Calculated properties

1. α-cristobalite SiO2(101) with 4.9 single silanols per nm², Si atom (in C2H9N2Si; bonded to H and 2 N, and to O of the surface) of the adsorbed product of the step O-SiH(NMe2)2* + NH3 → O-SiH(NH2)(NMe2)* + HNMe2 (earlier: SiH(NMe2)3 binds at O-H and loses NMe2 as HNMe2), coverage 0.61 per nm²: r²SCAN+rVV10 (remark: the product may have lower forms) bond length d(Si-H) 1.48 angstrom, bond length d(Si-N) 1.73 angstrom, adsorbate–substrate bond distance d(Si–O) 1.61 angstrom, z − z(top heavy atom of the adsorbate-free surface) 1.5 angstrom
2. clean (0001) surface of β-Si3N4, Si atom (bonded to H and 3 C) of intact adsorbed SiHMe3, adsorbate coverage of 0.67 per nm²: r²SCAN+rVV10 (remark: the surface is metastable, as it has a lower form; at best metastable, as a reacted form is lower) bond length d(Si-H) 1.59 angstrom, shortest Si-C bond distance 1.84 angstrom, largest bond length d(Si–C) 1.85 angstrom, z − z(top heavy atom of the adsorbate-free surface) 2.3 angstrom
3. TiSi2(001) (Strukturbericht C54, clean surface), Si atom (bonded to H and 3 N) of intact adsorbed SiH(NMe2)3, adsorbate coverage of 0.64 per nm²: r²SCAN+rVV10 (remark: the thin slab distorts; the surface is metastable, as it has a lower form) bond length d(Si-H) 1.52 angstrom, shortest Si-N bond distance 1.70 angstrom, largest bond length d(Si–N) 1.72 angstrom, z − z(top heavy atom of the adsorbate-free surface) 3.3 angstrom
4. H-terminated Si(100)-(2×1) (one H per dimer atom), surface Si atom (bonded to H and 2 Si, and to Cl of the adsorbate; 0.1 Å above the adsorbate-free surface's top heavy atom) beside adsorbed atomic Cl, adsorbate coverage of 0.85 per nm²: r²SCAN+rVV10 (remark: a bond of the surface opens) bond length d(Si-H) 1.49 angstrom, d_Si-Si 2.35 angstrom, interatomic distance of the Si-Cl bond (substrate to adsorbate) 2.08 angstrom